Calculated properties

crystal & case & theory & remark & ¹⁷O quadrupole coupling constant (C_Q) [MHz] \\
\hline
InGaZnO4 (amorphous) & O atom (bonded to 2 In and 1 Ga; 3.33 Å from the defect) at interstitial H (charge -1; as H on metal; nearest metals Zn at 1.6 Å, Zn at 1.7 Å, In at 3.2 Å, In at 3.2 Å and Ga at 3.3 Å) & LAK on r²SCAN geometries & such values missed their lab check; a learned potential made the glass; usually not the lowest form at this charge & 4.14 \\